Computed values

Q: What does r2SCAN+rVV10 with HSE06 band edges give for orthorhombic Li2PdO2(001) covered by tetragonal W5Si3(110) (remark: this method failed a lab check: a barrier's change between two metals on one substrate)?
A: The Schottky barrier to the conduction band is 1.34 eV and the Schottky barrier to the valence band is 1.91 eV.